DFT results

the learned potential PET-OMATPES, at its own relaxed structure and not DFT's gives Sc$_{2}$Ni [Pnma, no. 62] a MLIP-relaxed volume of 18.74 A^3/atom, an E$_{f}$ (MLIP energies, MLIP-relaxed geometries) of -0.325 eV/atom and a MLIP energy above competing phases (MLIP-relaxed structures) of -5 meV/atom.